| Crystal | Case | Functional | Dipole moment (0.8 Å apart) [D] | Dipole moment (0.9 Å apart) [D] | Dipole moment (1 Å apart) [D] | Dipole moment (1.1 Å apart) [D] | Dipole moment (1.2 Å apart) [D] | Dipole moment (1.3 Å apart) [D] |
|---|---|---|---|---|---|---|---|---|
| nitrogen–chlorine neutral-atom pair in isolation | sign convention: + for a positive Cl end, state: lowest found | scalar-relativistic r2SCAN | 0.19 | 0.64 | 1.13 | 1.52 | 1.77 | 1.83 |